Computed values

cubic Al (aluminum) in Fm-3m, no. 225, (111) cleavage with Mg replacing Al atoms at the fracture plane, magnesium sheet concentration 3.63/nm², equivalent to 1 in every 4 primitive planar cells, neutral supercell, split at an interlayer distance of 2.30 Å by RPBE on rescaled r2SCAN geometries (remark: the same calculation in r2SCAN missed its lab check) -> segregation energy per Mg atom from the bulk to the relaxed fracture surface (negative for an embrittler) -0.28 eV, relative change in relaxed work of separation with respect to the pure crystal -10.5 %